Task: estimate the r2SCAN meta-GGA result for orthorhombic BaMg3Rh2 intermetallic (Cmcm, orthorhombic).
Answer: plasma frequency 2.74 eV, Fermi velocity v_F (rms) 4.33 ×10⁵ m/s, product of resistivity and mean free path 30.8 ×10⁻¹⁶ Ω m², min. plasma freq. 2.41 eV, max. plasma freq. 3.06 eV and ρλ along the most favorable axis 25.5 ×10⁻¹⁶ Ω m²

Q: What does r2SCAN meta-GGA give for Y3HfIr4 (P4/mmm)?
A: The plasma frequency is 3.86 eV, the Fermi velocity v_F (rms) is 5.36 ×10⁵ m/s, the product of resistivity and mean free path is 20.7 ×10⁻¹⁶ Ω m², the min. plasma freq. is 2.53 eV, the max. plasma freq. is 5.64 eV and the ρλ along the most favorable axis is 11.0 ×10⁻¹⁶ Ω m².

Q: What does r2SCAN meta-GGA give for Ca2PtGe3 (P6/mmm)?
A: The plasma frequency is 3.29 eV, the Fermi velocity v_F (rms) is 6.30 ×10⁵ m/s, the product of resistivity and mean free path is 30.2 ×10⁻¹⁶ Ω m², the min. plasma freq. is 2.96 eV, the max. plasma freq. is 3.87 eV and the ρλ along the most favorable axis is 19.7 ×10⁻¹⁶ Ω m².

Q: What does r2SCAN+rVV10 give for monoclinic hafnium telluride (Hf5Te8) (C2/m, monoclinic)?
A: The plasma frequency is 2.41 eV, the Fermi velocity v_F (rms) is 4.04 ×10⁵ m/s, the product of resistivity and mean free path is 35.7 ×10⁻¹⁶ Ω m², the min. plasma freq. is 1.35 eV, the max. plasma freq. is 2.83 eV and the ρλ along the most favorable axis is 26.4 ×10⁻¹⁶ Ω m².

Q: What does r2SCAN meta-GGA give for Heusler Pd2MnAl?
A: The plasma frequency is 7.38 eV, the Fermi velocity v_F (rms) is 8.63 ×10⁵ m/s, the product of resistivity and mean free path is 8.07 ×10⁻¹⁶ Ω m² and the spin polarization of the current is 26 %.

Task: estimate the r2SCAN meta-GGA result for La3Pt2Zn9 (Immm).
Answer: plasma frequency 3.64 eV, Fermi velocity v_F (rms) 4.88 ×10⁵ m/s, product of resistivity and mean free path 19.5 ×10⁻¹⁶ Ω m², min. plasma freq. 2.82 eV, max. plasma freq. 4.45 eV and ρλ along the most favorable axis 13.6 ×10⁻¹⁶ Ω m²

Q: What does r2SCAN meta-GGA give for monoclinic Mn2Pd4Au3 intermetallic (C2/m, monoclinic)?
A: The plasma frequency is 3.75 eV, the Fermi velocity v_F (rms) is 5.71 ×10⁵ m/s, the product of resistivity and mean free path is 21.9 ×10⁻¹⁶ Ω m², the min. plasma freq. is 2.98 eV, the max. plasma freq. is 4.54 eV and the ρλ along the most favorable axis is 15.3 ×10⁻¹⁶ Ω m².

Q: What does r2SCAN meta-GGA give for rhombohedral Ti2Pt3Cu3 intermetallic (R32, rhombohedral)?
A: The plasma frequency is 3.08 eV, the Fermi velocity v_F (rms) is 3.81 ×10⁵ m/s, the product of resistivity and mean free path is 22.0 ×10⁻¹⁶ Ω m², the min. plasma freq. is 2.58 eV, the max. plasma freq. is 3.30 eV and the ρλ along the most favorable axis is 19.1 ×10⁻¹⁶ Ω m².

Task: estimate the r2SCAN meta-GGA result for Ti4AgZn5 (P4/mmm).
Answer: plasma frequency 4.20 eV, Fermi velocity v_F (rms) 4.92 ×10⁵ m/s, product of resistivity and mean free path 14.5 ×10⁻¹⁶ Ω m², min. plasma freq. 2.07 eV, max. plasma freq. 4.92 eV and ρλ along the most favorable axis 10.6 ×10⁻¹⁶ Ω m²

Task: estimate the r2SCAN meta-GGA result for half-Heusler MgNiSb (F-43m, cubic).
Answer: plasma frequency 5.92 eV, Fermi velocity v_F (rms) 7.22 ×10⁵ m/s and product of resistivity and mean free path 10.4 ×10⁻¹⁶ Ω m²

Q: What does r2SCAN meta-GGA give for tetragonal Zr4CuZn intermetallic (I422, tetragonal)?
A: The plasma frequency is 3.04 eV, the Fermi velocity v_F (rms) is 2.34 ×10⁵ m/s, the product of resistivity and mean free path is 13.5 ×10⁻¹⁶ Ω m², the min. plasma freq. is 2.57 eV, the max. plasma freq. is 3.25 eV and the ρλ along the most favorable axis is 11.9 ×10⁻¹⁶ Ω m².

Task: estimate the r2SCAN meta-GGA result for TaNb6Ir (Cmmm).
Answer: plasma frequency 6.00 eV, Fermi velocity v_F (rms) 5.73 ×10⁵ m/s, product of resistivity and mean free path 8.46 ×10⁻¹⁶ Ω m², min. plasma freq. 5.27 eV, max. plasma freq. 6.80 eV and ρλ along the most favorable axis 6.82 ×10⁻¹⁶ Ω m²

Task: estimate the r2SCAN meta-GGA result for YPt2Ge (Pnma).
Answer: plasma frequency 2.69 eV, Fermi velocity v_F (rms) 3.92 ×10⁵ m/s, product of resistivity and mean free path 29.0 ×10⁻¹⁶ Ω m², min. plasma freq. 2.12 eV, max. plasma freq. 3.12 eV and ρλ along the most favorable axis 22.9 ×10⁻¹⁶ Ω m²

Q: What does r2SCAN meta-GGA give for triclinic cerium molybdenum aluminum carbide (Ce4Mo4Al7C3) (P-1, triclinic)?
A: The plasma frequency is 1.67 eV, the Fermi velocity v_F (rms) is 1.61 ×10⁵ m/s, the product of resistivity and mean free path is 32.4 ×10⁻¹⁶ Ω m², the min. plasma freq. is 1.59 eV, the max. plasma freq. is 1.74 eV and the ρλ along the most favorable axis is 29.7 ×10⁻¹⁶ Ω m².

Q: What does r2SCAN meta-GGA give for tetragonal SrScPt2Cu intermetallic (I-4m2, tetragonal)?
A: The plasma frequency is 3.27 eV, the Fermi velocity v_F (rms) is 3.91 ×10⁵ m/s, the product of resistivity and mean free path is 20.5 ×10⁻¹⁶ Ω m², the min. plasma freq. is 3.18 eV, the max. plasma freq. is 3.44 eV and the ρλ along the most favorable axis is 16.6 ×10⁻¹⁶ Ω m².

Q: What does r2SCAN meta-GGA give for monoclinic barium manganese germanide (Ba2Mn5Ge4) (C2/m, monoclinic)?
A: The plasma frequency is 1.81 eV, the Fermi velocity v_F (rms) is 2.74 ×10⁵ m/s, the product of resistivity and mean free path is 47.2 ×10⁻¹⁶ Ω m², the min. plasma freq. is 0.86 eV, the max. plasma freq. is 2.31 eV and the ρλ along the most favorable axis is 28.9 ×10⁻¹⁶ Ω m².